First-principles data

- Ge₅Si₂C₉ (space group Pm), neutral C vacancy (V(C)) (site 1 of 9), 32-atom simulation cell: GFN1-xTB (tight binding) D(E) averaged from about 0.4 eV below to about 0.4 eV above E_F 0.200 states/eV per atom
- NaLi2Sb (space group Fm-3m), (110) surface, 7.2 Å film: PET-MAD-S 1.6 (machine-learned potential) surface energy σ 0.6 J m⁻²
- LiRuO₃ (space group R3̄c): r2SCAN meta-GGA unit cell dimension a 5.063 Å, lattice parameter c 12.99 Å
- (101̄0) Pt₂NiAl₄ surface (space group R3̄m), 6.0 Å slab: HISS (remark: doubtful: it includes the strain energy of another functional's geometry) surface energy σ 1.8 J m⁻²
- (110) half-Heusler HoPdBi surface, 4.7 Å slab: GGA-PBEsol workfunction 3.7 eV
- ZrS₂ (space group R3̄m), atomically thin sheet, layer number N = 1: r2SCAN+D3(BJ) cleavage energy 0.3 J m⁻²
- TlNbOBr4 (space group C2), sheet, 1 layer: HSEsol IP 7.2 eV
- NiAs-type TiSe (space group P6₃/mmc), Ti-site Bi (Bi(Ti)), 1/18 substitution: HSE06 hybrid DFT D(E) averaged from about 0.4 eV below to about 0.4 eV above E_F 0.452 states/eV per atom
- (110) Zr₂NbAg surface (space group P4/mmm), 7.2 Å slab: r2SCAN+D3(BJ) surface energy σ 2.1 J m⁻²
- (001) SrGeN₂ surface (space group P2₁/c), 10.5 Å slab: DFT-LDA IP 3.5 eV
- Ga2Al3O8 (space group C2/m): MACE-MPA-0 (machine-learned potential) formation enthalpy -2.5 eV atom⁻¹
- Sc₃ZrO (space group Pm3̄m), neutral Sc-on-Zr antisite defect (Sc(Zr)), 35-atom simulation cell: r2SCAN meta-GGA D(E) averaged from about 0.4 eV below to about 0.4 eV above E_F 1.242 states/eV per atom
- BaSrSn₂F₁₂ (space group R3̄m): vdW-DF3-opt2 calculated electronic band gap 4.9 eV
- Ag2ZnAlTe4 (space group C2): HSE06 hybrid DFT D(E) averaged from about 0.4 eV below to about 0.4 eV above E_F 0.478 states/eV per atom
- Ti2Ru3Ir3Al4 (space group Imm2), Rh substituting for Ir (next to 6 Al, 4 Ir, 2 Ru and 2 Ti), 1 in 6: GGA-PBEsol substitution energy E_sub -0.2 eV
- Fr2CdSe2 (space group Ibam), Hg substituting for Cd, 1 in 6: r2SCAN50 calculated largest gap near E_F 4.626 eV, calculated energy gap between occupied and unoccupied states 4.626 eV
- HfZr₃Nb₂V₂N₈ (space group P1): SOGGA formation enthalpy -1.6 eV atom⁻¹
- (100) ScFeC₂ surface (space group P4/nmm), 9.9 Å slab: HSE06 hybrid DFT net magnetization 0.6 μB per atom
- (110) RbAg₃Te₂ surface (space group C2/m), 4.3 Å slab: TM E_vac − E_CBM 2.4 eV
- Mn₂Ga (space group Fmmm): HISS net magnetization 2.6 μB per atom [experimental value: Mn2Ga (D022, I4/mmm): saturation moment per atom 0.47 μB]
- Pd2S3 (space group Pmmn), sheet, 1 layer: HISS (remark: doubtful: this k-mesh is coarse for a metal) E_vac − E_CBM 4.3 eV
- MnNi₆Sb (space group P6̄m2): GGA-PBEsol (remark: not the ground state) stiffness matrix element C13 125.8 GPa, stiffness matrix element C33 346.3 GPa, stiffness matrix element C44 61.24 GPa, largest on-site spin moment 3.381 Bohr magnetons, polycrystalline Poisson's ratio ν (Hill average) 0.329
- TiSi₃O₈ (space group Pmmm): HSE06 hybrid DFT calculated largest gap near E_F 2.703 eV, calculated energy gap between occupied and unoccupied states 2.703 eV
- (110) Ta₅Ru₃ surface (space group P4/mmm), 6.7 Å slab: HSE06 hybrid DFT (remark: doubtful: it includes the strain energy of another functional's geometry) surface energy σ 2.7 J m⁻²